{"formula": "trigonal Hf3N4Sc2", "sg": "P-3m1", "case": "(10-10) slab, 11.0 Å slab", "xc": "HSE", "calculated energy band gap [eV]": 0.0}
{"formula": "L12 Fe3Pt", "sg": "Pm-3m", "case": "Cr substituting for Fe, 1 in 24", "xc": "PBEsol+SOC", "remark": "doubtful", "electronic DOS in a window of about ±0.4 eV centered on the Fermi energy [states/eV per atom]": 1.182, "total spin moment ms of the cell [μB]": 57.23, "maximum site-projected spin moment [μB]": 2.591, "highest atom-resolved orbital moment mL in absolute value [μB]": 0.084}
{"formula": "rhombohedral Ga2Mg2Pt3", "sg": "R-3m", "case": "In on the Ga site, on 1 of 14 sublattice sites", "xc": "TM", "electronic DOS in a window of about ±0.4 eV centered on the Fermi energy [states/eV per atom]": 0.248}
{"formula": "cubic GaMgNiRu", "sg": "F-43m", "case": "neutral Ni on the Mg site, 32-site supercell", "xc": "HSE", "electronic DOS in a window of about ±0.4 eV centered on the Fermi energy [states/eV per atom]": 0.324}
{"formula": "orthorhombic O4Sn3", "sg": "Pbam", "case": "(100) slab, 10.9 Å slab", "xc": "vdW-DF-C09", "remark": "doubtful: it includes the strain energy of another functional's geometry", "specific surface energy [J/m2]": 0.5}
{"formula": "trigonal As2AuLaZn", "sg": "P3m1", "xc": "MACE-MPA-0 (machine-learned potential)", "remark": "without LO-TO splitting", "ω_max(Γ) [cm^-1]": 177}
{"formula": "monoclinic GaInLa2O6", "sg": "C2/m", "xc": "SevenNet-l3i5 (machine-learned potential)", "Debye temperature from elastic constants [K]": 391.0}
{"formula": "monoclinic S5SeTe2Zr4", "sg": "Pm", "case": "N on the S site (site 5 of 5), on 1 of 15 sublattice sites", "xc": "r2SCAN-L", "remark": "doubtful: it includes the strain energy of another functional's geometry", "energy of substitution [eV]": 0.9}
{"formula": "monoclinic MnV10", "sg": "C2/m", "case": "(001) slab, 9.7 Å slab", "xc": "r2SCAN+rVV10", "specific surface energy [J/m2]": 3.2}
{"formula": "tetragonal Ni2RuW", "sg": "P4/mmm", "case": "neutral Ni on the Ru site, relative to the pure elements, supercell of 32 atoms", "xc": "r²SCAN", "formation enthalpy [eV]": 0.5}
{"formula": "rhombohedral H2HfTe", "sg": "R3m", "case": "(11-20) slab, 7.1 Å slab", "xc": "DFT-LDA", "remark": "doubtful: it includes the strain energy of another functional's geometry", "specific surface energy [J/m2]": 0.9}
{"formula": "hexagonal AgPdZr", "sg": "P6_3/mmc", "case": "(11-20) slab, 9.4 Å slab", "xc": "GGA-PBEsol", "work function Φ [eV]": 4.1}